Calculated properties

According to DFT (PBEsol), CoRu (R-3m) has an average electron speed at the Fermi level of 4.015 10⁵ m/s. At the DFT (PBEsol) level, an ultrathin sheet of FeSe (remark: doubtful) shows a density of electronic states g(E) within roughly 0.2 eV on either side of the Fermi level of 0.699 states/eV per atom.